Calculated properties

Mg4RhHg2Ag (R-3m) by HSE06 => density of electronic states g(E) within roughly 0.2 eV on either side of the Fermi level 0.275 states/eV per atom
PbSnTeSe (Pmm2, #25), -1% uniaxial strain parallel to [100] by r2SCAN => cell volume per atom 31.7 Å^3/atom